First-principles data

compound  symmetry  system  method  remark  highest phonon wavenumber at q = 0 (without LO–TO splitting) [cm^-1]
vanadium monoselenide (VSe)  #194  under uniaxial strain of +2% in the [0001] direction, other dimensions fixed  PBEsol  not the ground state; without LO-TO splitting  244
SnSi3  P-4m2  at 1 GPa  PET-MAD-S 1.6 (machine-learned potential)  without LO-TO splitting  468
H$_3$F$_2$  #1  at 6 gigapascals  r2SCAN+D3(BJ)  without LO-TO splitting  4488
BeCdHgS$_3$  #8  -  PET-OMAD-S+D3(BJ) (machine-learned potential)  without LO-TO splitting  562
RuPb  #221  using the RuSn cell parameters  WC  without LO-TO splitting  177
ZrAuCu  I4mm  -  r2SCAN  without LO-TO splitting  208
CdLa3O  Pm-3m  -1% uniaxial strain along [110]  r2SCAN  without LO-TO splitting  343
DyCoSi$_3$  #107  -  MACE-MPA-0 (machine-learned potential)  without LO-TO splitting  389
Sc$_2$ZnTiO$_6$  #148  -  r2SCAN+D3(BJ)-ATM  without LO-TO splitting  719
Nb2Mo3  R-3m  at 4 GPa  PET-OMAD-S (machine-learned potential)  without LO-TO splitting  245
NiPd2In3  P-3m1  -  PBEsol  without LO-TO splitting  169
Ba2PdPtGe6  Amm2  -  r2SCAN  without LO-TO splitting  217
Y$_2$SiAlC  #123  -  PBEsol  without LO-TO splitting  808
Sc$_6$Tl$_2$InS$_3$  #12  -  PBEsol  without LO-TO splitting  367
ZrInAl$_2$  #123  -  PBEsol  without LO-TO splitting  293
BaAg$_2$Si$_2$  #139  -  BEEF-vdW  without LO-TO splitting  366